{"compound": "α-cristobalite SiO2(101) with 4.9 Q³ silanols/nm²", "system": "C atom (bonded to 3 H and C; one of 5 alike) of intact adsorbed Nb(OEt)5, θ = 0.61 nm⁻²", "method": "PBEsol ΔSCF on r2SCAN+rVV10 geometries", "remark": "not checked against measurements", "core-level C 1s binding-energy shift (relative to C bonded to 3 H and C in gaseous Nb(OEt)5) [eV]": -0.57}